Simulation summary

Calculations on LaH2Br [R-3m] (at 3 GPa) with HSE06+BSE (remark: doubtful) yield a binding energy of the lowest direct exciton of 0.488 eV, an energy of the lowest bright exciton of 3.263 eV and a refractive index at 589 nm with excitons of 2.395.